crystal & space group & system & theory & remark & ionisation energy [eV] \\
\hline
SmCuO2(01-12) & R-3m, No. 166 & O termination above SmCu, from the bulk band edges & r2SCAN meta-GGA & 4f levels left out & 4.7 \\
GaMo4Te4Se4(100) & F-43m, No. 216 & Te2Se2 termination above 2 Mo, from the bulk band edges & r2SCAN meta-GGA & - & 5.2 \\
Ba2TiS4(10-1) & P21/m, No. 11 & Ba termination above S, from the bulk band edges & HSE06 hybrid DFT & - & 5.0 \\
Ni(VO)2(PO4)2(010) & P21/c, No. 14 & P termination above NiO4, from the bulk band edges & HSE06 hybrid DFT & - & 7.6 \\
V2Fe3Ge2(01-12) & R3m, No. 160 & half a layer of Fe termination above 2 V, from the bulk band edges & r2SCAN meta-GGA & - & 4.2 \\
Zr6O11(010) & Pmm2, No. 25 & Zr3O5 termination above Zr3O6, from the bulk band edges & r2SCAN meta-GGA & - & 3.1 \\
Y3GaS6(110) & Cmc21, No. 36 & S termination above Y, from the bulk band edges & r2SCAN meta-GGA & - & 6.0 \\
La3MnGaS7(10-10) & P63, No. 173 & half a layer of Mn termination above S, from the bulk band edges & HSE06 hybrid DFT & - & 5.4 \\